{"compound": "AgGa2AsSe2", "space_group": "I-4m2", "system": "Mg_Ga, at the chemical potential limit most favorable to the defect", "method": "r²SCAN+rVV10 with HSE06 band edges", "remark": "further charges may be stable", "charge-state -1 formation energy (EF at the VB maximum) [eV]": 1.41}